{"formula": "N2OSe3", "sg": "Cc", "xc": "r2SCAN+rVV10", "theoretical band gap [eV]": 1.77}
{"formula": "C2Si2Ti3V", "sg": "P3m1", "xc": "HSE06", "theoretical band gap [eV]": 0.00}
{"formula": "Sr2Lu2Cu2Se3S3", "sg": "Cm", "case": "-1.5% uniaxial strain along [010]", "xc": "HSE03+SOC", "theoretical band gap [eV]": 1.74}
{"formula": "double perovskite La2NaO6Ta", "case": "+3% uniaxial strain along [100]", "xc": "HISS", "theoretical band gap [eV]": 6.51}
{"formula": "WVTe4", "sg": "R3m", "xc": "HSE06", "theoretical band gap [eV]": 0.39}
{"formula": "LuO4Sc", "sg": "Cm", "case": "on the lattice of LuYO4", "xc": "PBEsol", "theoretical band gap [eV]": 3.28}
{"formula": "Hf2NbIn", "sg": "P4/mmm", "xc": "HSE12", "theoretical band gap [eV]": 0.00}
{"formula": "Bi4KRb3Sr4", "sg": "I4mm", "xc": "r2SCAN", "theoretical band gap [eV]": 1.11}
{"formula": "chalcopyrite CuGaTe2", "sg": "I-42d", "case": "+0.75% uniaxial strain along [001]", "xc": "RS-DDH", "theoretical band gap [eV]": 1.03, "experiment": "unstrained CuGaTe2 (chalcopyrite, I-42d): band gap 1.23 eV"}
{"formula": "GaN3Sc2", "sg": "C2/m", "xc": "HSE06", "theoretical band gap [eV]": 1.66}
{"formula": "CrN2Ti", "sg": "P4/mmm", "xc": "PBEsol+SOC", "theoretical band gap [eV]": 0.00}
{"formula": "Au2NbTa", "sg": "P4/mmm", "xc": "HSE06", "theoretical band gap [eV]": 0.00}
{"formula": "Co2ScSn", "sg": "Fm-3m", "case": "+3% biaxial strain in the (001) plane, other dimensions held", "xc": "r2SCAN+rVV10", "theoretical band gap [eV]": 0.00}
{"formula": "Cd4SSe2Te", "sg": "P-4m2", "xc": "HSE06", "theoretical band gap [eV]": 1.34}
{"formula": "PdS2V", "sg": "P-6m2", "xc": "LDA+SOC", "theoretical band gap [eV]": 0.00}
{"formula": "InAlPAs", "sg": "Pmm2", "case": "+1.5% uniaxial strain along [001]", "xc": "GW (G0W0 from HSE06)", "theoretical band gap [eV]": 1.85}